Simulation summary

Compound; Symmetry; Case; Theory; Remark; Result
polar orthorhombic (Pca21) Hf0.5Zr0.5O2 with Ti on 6.25% of the cation sites; -; (111) film at -3% biaxial strain, one quasi-random Hf15Zr15Ti2O64 cell; r2SCAN+rVV10; -; "cell volume per cation 32.03 Å3; ⟨δ_polar⟩ of the anions from fluorite sites 0.308 angstrom; mean of the two in-plane normal stresses (positive in tension) -13.5 GPa"
lone N ad-atom directly on ZrN(100), with no layer in between; -; -; transition-state theory on rev-vdW-DF2; "the same calculation in r2SCAN+rVV10 missed its lab check on barriers; the program warned about an electronic state; the prefactor is assumed, and may be tenfold off"; "adatom hop rate per path along the easy diffusion direction at 25 °C 100000 s⁻¹; adatom hop rate per path along the easy diffusion direction at 100 °C 4.8e+06 s⁻¹; adatom hop rate per path along the easy diffusion direction at 250 °C 4e+08 s⁻¹; adatom hop rate per path along the easy diffusion direction at 400 °C 5e+09 s⁻¹"
α-quartz SiO2; P3221; Sc on Si's site, charge +1, spin 1, about C1 symmetry, nucleus: O with 2 Si at 1.61 Å, 2.57 Å from the atom with the most spin; HSE06; a lower, rearranged state exists; p-projected spin magnetization within the atom's PAW sphere 0.022 electrons
cleavage of NH* to H* + N* on Mo(110) predosed to a coverage of 7.1 NH/nm²; -; in-plane cell area 1.12 nm²; harmonic transition-state theory on r2SCAN+rVV10//rev-vdW-DF2; "the same calculation in rev-vdW-DF2 missed its lab check on clean surfaces' barriers; the layer rearranges into a higher form than its reference, and a lower one may exist; the layer has a lower arrangement that the search missed; the search may have missed a lower arrangement of the layer"; "lg(k_fwd/s⁻¹) at 200 °C 2.1; lg(k_fwd/s⁻¹) at 300 °C 4.1; lg(k_fwd/s⁻¹) at 400 °C 5.5"
the gas-phase reaction SiH3(NiPr2) + HF → SiH3F + HNiPr2; -; -; CCSD(T)//PBE0-D3(BJ); not checked against measurements; reaction enthalpy at 298 K -87.1 kJ mol⁻¹
the gas-phase dissociative electron attachment e⁻ + OsOCl → OsO⁻ + Cl; -; -; CCSD(T)//ωB97X-D3(BJ); "not checked against measurements; some of this molecule's thresholds have a large triples correction"; minimum energy thermochemically required for the reaction at 0 K 2.53 eV
Zr(NMe2)4 adsorbed on hydroxylated anatase TiO2(001), with 4.7 terminal OH per nm²; -; molecular adsorption, coverage 0.78 nm⁻²; ωB97M-V//r2SCAN+rVV10; "not checked against measurements; the real surface's reconstruction is left out; at best metastable, as a reacted form is lower in r2SCAN+rVV10"; E_ads (negative for stable adsorption) -2.29 eV
splitting of cyclo[CH(SiH₂)CHCHCHCH]* into cyclopentadienyl* and SiH₂* on C54-type TiSi₂(111) with Si termination; -; -; optB88-vdW//rev-vdW-DF2; "not checked against measurements; the surface itself rearranges"; reaction energy for separately adsorbed reactants and products -0.37 eV
a Si dangling bond (backed by two Si and one O) near the interface of SiO2 on Si0.75Ge0.25(001) strained to Si; -; 0.7 Å into the Si0.75Ge0.25 from interface 2, total charge +1, reaction: Si-H → bare Si + H in a nearby bond; HSE06 + transition-state theory with a kT/h prefactor; "one path at one site in one model; this method missed its lab check"; "log10 kr (s⁻¹, ZPE-corrected, T = 125 °C) 4.1; log10 kr (s⁻¹, ZPE-corrected, T = 400 °C) 8.0"
beta-Si₃N₄; -; Oᵢ, charge -1, spin 1/2, about Cs symmetry, nucleus: N with 3 Si at 1.70 to 1.77 Å, 2.52 Å from the atom with the most spin, mean of 2 alike; HSE06; this charge is never the stable one; "smallest-magnitude principal value of the ¹⁴N hyperfine tensor -0.74 MHz; nitrogen-14 hyperfine interaction tensor eigenvalue with the middle absolute value -1.64 MHz; principal ¹⁴N hyperfine coupling constant of largest magnitude -1.68 MHz; core polarisation term of the ¹⁴N isotropic HFCC -0.02 MHz"
BAs; F-43m; As vacancy at the coherent twin boundary on (111), a rotation twin, charge +1, relative to its site in the bulk on the polar fault's lower-energy side; PBEsol on rescaled r2SCAN geometries (VASP); "not checked against measurements; uncertain by about 0.005 eV from the potential step across the fault"; "site energy ΔE in a hexagonal (h) stacking environment, 1.1 Å from the centre of the planar defect towards the cation-terminated face 0.091 eV; E_site (cubic stacking, 1.7 Å from the fault midplane toward the anion face) 0.023 eV; E_site (cubic stacking, 4.5 Å from the fault midplane toward the anion face) 0.006 eV"
atomic O adsorbed on bare β-Mo2N(001); -; coverage 0.69 per nm²; r2SCAN+rVV10; the surface is metastable, as it has a lower form; shortest bond from adsorbate O to surface Mo 1.99 angstrom
Ge-doped GaN (P63mc, 6.25% of Ga sites substituted, 2.7×10²¹ cm⁻³); -; neutral dopants arranged periodically, fixed undoped r2SCAN cell, without spin-orbit interaction; TASK on r2SCAN geometries; the same calculation in HSE06 missed its lab check; "optical effective mass along the c axis (undoped host, rigid bands, same electron concentration) 0.557 m₀; basal-plane (⊥ c) electron conductivity mass of the pristine host under equivalent rigid-band n-type doping 0.629 m₀"
non-crystalline In–Ga–Zn oxide with [In]:[Ga]:[Zn] = 2:1:1; -; "Ga atom (bonded to 4 O; 3.90 Å from the defect) at an O vacancy (charge +2; the missing O was bonded to 3 In and 1 Zn; nearest metals In at 2.1 Å, In at 2.4 Å, Zn at 2.5 Å, In at 2.8 Å and Zn at 3.1 Å)"; r2SCAN; "not checked against measurements; a learned potential made the glass; includes a lasting rearrangement of the glass; without the cell's charged background, about 0.2 eV higher per unit of positive charge; with the core hole its sign may differ"; "initial-state contribution to the Ga 1s binding energy shift from the average over Ga atoms in the defect-free film -0.06 eV; initial-state chemical shift of the Ga 1s XPS binding energy from the same atom's defect-free value 0.18 eV"
CCHCH₂O* + O* → CCHCHO* + OH* on Co(0001); -; -; rev-vdW-DF2; not checked against measurements; reaction energy for separately adsorbed reactants and products 0.08 eV
alpha-quartz GeO₂; -; P_Ge, charge +1, atom: O with 1 P at 1.55 Å and 1 Ge at 1.80 Å, 1.5 Å from the defect; PBEsol ΔSCF on r2SCAN geometries; such values missed their lab check; O 1s core-level binding energy shift from the defect-free crystal 1.96 eV
CHCCH adsorbed on the Rh(111) surface; -; -; r2SCAN+rVV10//rev-vdW-DF2; "the same calculation in rev-vdW-DF2 missed its lab check; the slab's lower magnetic state isn't used"; formation energy referenced to gas-phase CH₄ and H₂ 3.31 eV
CH₃NC(CH₃)N* + O* → CH₃C(N)NCH₂* + OH* on Cu(111); -; -; harmonic transition-state theory on optB88-vdW//rev-vdW-DF2; the same calculation in rev-vdW-DF2 missed its lab check on barriers; "log10 k_fwd (s⁻¹ per site, unit coverages) at 200 °C 4.9; log10 k_fwd (s⁻¹ per site, unit coverages) at 300 °C 6.2; log10 k_fwd (s⁻¹ per site, unit coverages) at 400 °C 7.1; log10(k_rev/s⁻¹) at 300 °C, per site at unit coverages 7.7"
beta-SiC; -; Te_C, N_defect = 1e20 cm^-3, charge state +2, free-carrier scattering omitted; r2SCAN + T-matrix and Boltzmann transport; this method missed its lab check on dopants that give free carriers; "average phonon-defect scattering rate at 2 THz due to the mass difference only 1.5 ns⁻¹; average phonon-defect scattering rate at 3 THz due to the mass difference only 13 ns⁻¹; average phonon-defect scattering rate at 4 THz due to the mass difference only 110 ns⁻¹; average phonon-defect scattering rate at 6 THz due to the mass difference only 270 ns⁻¹; average phonon-defect scattering rate at 8 THz due to the mass difference only 79 ns⁻¹; average phonon-defect scattering rate at 12 THz due to the mass difference only 75 ns⁻¹"
interstitial H in amorphous InGaZnO4 of low density (5.53 g/cm³); -; mean over O sites bonded to 1 In + 2 Zn; r2SCAN; "a learned potential made the glass; not checked against measurements"; relative energy with respect to the average oxygen site, charge +1 -0.51 eV
isolated neutral Sc–Os diatomic system; -; state: lowest found, ratio: interaction energy / unscreened nuclear repulsion energy; scalar-relativistic r2SCAN; "not checked against measurements; lacks spin-orbit coupling, which matters here"; "V(r)/[Z₁Z₂e²/(4πε₀r)] at a separation of 1 Å 0.00565; V(r)/[Z₁Z₂e²/(4πε₀r)] at a separation of 1.1 Å 0.00368; V(r)/[Z₁Z₂e²/(4πε₀r)] at a separation of 1.2 Å 0.00232; V(r)/[Z₁Z₂e²/(4πε₀r)] at a separation of 1.3 Å 0.00137; V(r)/[Z₁Z₂e²/(4πε₀r)] at a separation of 1.4 Å 0.000715; V(r)/[Z₁Z₂e²/(4πε₀r)] at a separation of 1.5 Å 0.000283"
gaseous LuCl; -; name: lutetium monochloride; binary-encounter-Bethe (BEB) theory on Hartree-Fock orbitals with an ωB97M-V threshold; "not checked against measurements; Hartree-Fock's electronic state may differ from DFT's"; "total ionisation cross section σ_ion for 8 eV electrons 0.288 Å²; total ionisation cross section σ_ion for 10 eV electrons 1.09 Å²; total ionisation cross section σ_ion for 12 eV electrons 1.76 Å²; total ionisation cross section σ_ion for 15 eV electrons 3.14 Å²; total ionisation cross section σ_ion for 20 eV electrons 5.01 Å²; total ionisation cross section σ_ion for 30 eV electrons 6.93 Å²"
2H-WS2; P63/mmc; Br on S's site, with the pure elements as reservoirs; rev-vdW-DF2 with HSE06 band edges; not checked against measurements; "formation energy with the Fermi level at midgap 1.92 eV; lowest-formation-energy charge state at midgap 1 e"
AlN; -; Hᵢ-Zn_Al associate, most stable configuration of each charge state; HSEsol; not checked against measurements; "(1+/0) charge transition level above the VBM 0.06 eV; rate of change with pressure of ET − EV for the (+1/0) level -2 meV/GPa; pressure coefficient of EC − ε(+1/0) 45 meV/GPa"